{"formula": "gaseous W(PF3)4", "case": "name: tetrakis(trifluorophosphine)tungsten", "xc": "ωB97X-D3(BJ)", "shortest W-P distance (center to ligand) [Å]": 2.215, "longest W-P distance (center to ligand) [Å]": 2.338, "smallest P-W-P angle [degrees]": 88, "largest P-W-P angle [degrees]": 180}